DFT results

CH3OH* dissociation to CH2OH* and H* on the Ru(0001) surface with 1.9 preadsorbed EtCp ligands per nm², in-plane cell area 1.59 nm²; rev-vdW-DF2 (remark: this method missed its lab check on clean surfaces' barriers); barrier height from the adsorbed reactant to the transition state 0.72 eV; reverse activation energy relative to the separately adsorbed products 1.03 eV